When titanium at the yttrium position (Ti(Y)) in cubic Y₂O₃ (on the Y site with 6 O neighbours at a mean 2.28 Å, net spin 1 μB at charge +2 and 0 μB at charge +1, in a metastable form at charge +1) is calculated with HSE06 (remark: the host also self-traps holes; from an extrapolated curve; such barriers missed their lab check, and real ones can be far lower), the Marcus capture barrier (hole capture at charge +1) is 0.15 eV. We ran LDA on rock-salt MgO with 4 Zn for Mg in 16 formula units (one quasi-random cell, stress-free, space group Fmm2, pseudocubic axes a ≤ b ≤ c, single domain at 0 K and fixed strain) (remark: not checked against measurements; r2SCAN+rVV10 misses the rise in permittivity seen in real (Be,Mg)O films) and found that its permittivity between fields of ±1 MV/cm (along c) is 11.9, its polarization induced by 1 MV/cm (along c) is 0.96 μC/cm² and its energy density stored at 1 MV/cm (along c) is 0.48 J/cm³. When HCO on acac-precovered Ir(211) (1.6 acac/nm²) (1.82 nm² cell, acac: acetylacetonate) is calculated with rev-vdW-DF2 (remark: this method missed its lab check on clean surfaces; the layer has a lower arrangement that the search missed; the search may have missed a lower arrangement of the layer; the clean surface's cell may differ in width), the change in adsorption energy from the clean surface (positive if weaker) is 0.04 eV. When a polar Pca2_1 ZrO₂(001) slab between the (110) faces of two molybdenum electrodes shorted together (8 cation planes thick, bcc Mo strained to fit the film, abrupt single-domain model, polarization counted from cubic fluorite, with 1/2 O removed and 1/2 F added for each outermost cation at its top interface, polarized toward the top interface) is calculated with LDA on r2SCAN+rVV10 geometries (remark: the same calculation in HSE06 missed its lab check), the electron barrier (interface that the polarization points away from) is 1.18 eV, the electron barrier (interface that the polarization points toward) is 1.33 eV, the hole barrier (interface that the polarization points away from) is 2.62 eV and the hole barrier (interface that the polarization points toward) is 2.47 eV.